1. ordered K0.5Na0.5SrCl3 (space group R3): HSE06 volume 32 A^3/atom
2. Lu3CuGeS7 (space group P63), at 7.5 GPa: r2SCAN volume 18 A^3/atom
3. BiLaO6Sc2 (space group Pmn21): PBEsol volume 13 A^3/atom
4. Sr2CuZn2Sb3 (space group P63/mmc), at 1 GPa: GAM volume 28 A^3/atom
5. Al5GaInN7 (space group R3m): HSE06 volume 11 A^3/atom
6. Pb2OSe (space group P4/nmm): HSE06 volume 25 A^3/atom
7. Ce2FeGe4 (space group Amm2): PBEsol volume 19 A^3/atom
8. Au5Ti3 (space group P4/mmm): SevenNet-0 (machine-learned potential) volume 17 A^3/atom